Task: estimate the r2SCAN meta-GGA result for Al2Te3 (space group Cc).
Answer: D_calc 4.43 g cm⁻³, decomposition energy (negative if stable) 15 meV/atom and E_coh 3.35 eV atom⁻¹
Measurements on Al2Te3 (hexagonal) find a density of 4.5 g/cm³ (298 K). Measurements on Al2Te3 (phase not stated) find a cohesive energy of 3.36 eV per atom (heats of formation).

Task: estimate the r2SCAN meta-GGA result for full-Heusler SnMnCo2.
Answer: D_calc 9.19 g cm⁻³, decomposition energy (negative if stable) -19 meV/atom, E_coh 4.12 eV atom⁻¹ and density of states at the Fermi level 0.38 per eV per atom

Task: estimate the HSE06 hybrid DFT result for V2Mg15O18 (space group P-31m).
Answer: D_calc 3.77 g cm⁻³ and decomposition energy (negative if stable) 24 meV/atom

Q: What does r2SCAN meta-GGA give for Mn2Gd2O7 (space group Ima2)?
A: The D_calc is 7.13 g cm⁻³, the decomposition energy (negative if stable) is 48 meV/atom and the E_coh is 5.95 eV atom⁻¹.

Task: estimate the r2SCAN+U result for Ni16Si7PoO32 (space group P-43m).
Answer: D_calc 5.68 g cm⁻³

Task: estimate the r2SCAN+rVV10 result for SbTe (space group Pm).
Answer: D_calc 6.50 g cm⁻³, decomposition energy (negative if stable) 31 meV/atom, E_coh 2.73 eV atom⁻¹ and density of states at the Fermi level 0.43 per eV per atom

Task: estimate the r2SCAN meta-GGA result for Cs2CuPdCl5 (space group P4/mmm).
Answer: D_calc 4.12 g cm⁻³, decomposition energy (negative if stable) 29 meV/atom and E_coh 3.16 eV atom⁻¹

Task: estimate the r2SCAN meta-GGA result for Ga3Rh2Ru2Ti2 (space group I4/mmm).
Answer: D_calc 9.28 g cm⁻³, decomposition energy (negative if stable) 129 meV/atom, E_coh 5.29 eV atom⁻¹ and density of states at the Fermi level 0.51 per eV per atom

Task: estimate the r2SCAN+rVV10 result for MgBr2 (space group P-3m1).
Answer: D_calc 3.85 g cm⁻³ and E_coh 3.30 eV atom⁻¹
As measured, it has a density of 3.72 g/cm³ (trigonal) and a cohesive energy of 222.9 kcal/mol.

Task: estimate the r2SCAN meta-GGA result for Ir2FeMg2 (space group I4/mmm).
Answer: D_calc 10.56 g cm⁻³, decomposition energy (negative if stable) 42 meV/atom, E_coh 4.76 eV atom⁻¹ and density of states at the Fermi level 0.22 per eV per atom

Task: estimate the r2SCAN meta-GGA result for CaAg2GeSe4 (space group I-42m).
Answer: D_calc 4.87 g cm⁻³, decomposition energy (negative if stable) 64 meV/atom and E_coh 3.43 eV atom⁻¹

Task: estimate the r2SCAN meta-GGA result for pirquitasite (SnZnAg2S4) (space group I-4).
Answer: D_calc 4.77 g cm⁻³, decomposition energy (negative if stable) -12 meV/atom and E_coh 3.28 eV atom⁻¹
Experimentally, it has a density of 4.822 g/cm³ (pirquitasite, X-ray density, natural mineral).